First-principles data

We ran r2SCAN on HSE06 geometries on Ti on Al's site next to interstitial H in wurtzite AlN [P63mc] (charge +1, spin 1/2, about Cs symmetry, nucleus: Al with 4 N at 1.88 to 1.90 Å, 3.21 Å from the atom with the most spin) (remark: this charge is never the stable one; the isotropic part lacks core polarization) and found that its isotropic ²⁷Al hyperfine coupling a is 18.3 MHz and its axial ²⁷Al hyperfine coupling b (A∥ = a + 2b) is 1.38 MHz.